Calculated properties

Task: estimate the HSE06 on r²SCAN geometries result for the 24 Zn atoms in reduced-density amorphous InGaZnO4 (ρ = 5.24 g cm⁻³) (quenched, defect-free, sample ID 5) (remark: such values missed their lab check; a learned potential made the glass).
Answer: ⁶⁷Zn C_Q magnitude averaged over all sites 23.5 MHz, average absolute nuclear quadrupole coupling constant (C_Q) of ⁶⁷Zn for the 18 sites with 4-fold oxygen coordination 21.5 MHz and average absolute nuclear quadrupole coupling constant (C_Q) of ⁶⁷Zn for the 4 sites with 5-fold oxygen coordination 17.1 MHz